DFT results

* hydroxylated monoclinic HfO2(-111), with 2.3 terminal OH and 2.3 bridging OH per nm², surface Hf atom (bonded to 6 O, and to F of the adsorbate; 1.6 Å below the adsorbate-free surface's top heavy atom; one of 2 alike) beside intact adsorbed HfF4, coverage 0.76 per nm²: HSE06 ΔSCF on r²SCAN+rVV10 geometries (remark: its lab check passed, but had no case like this; its calibration, in a metal, may not carry over; less sure for a transition metal in a compound) core-level Hf 4f7/2 binding energy (from the vacuum level of the adsorbate-free surface, calibrated to one measured line) 21.58 eV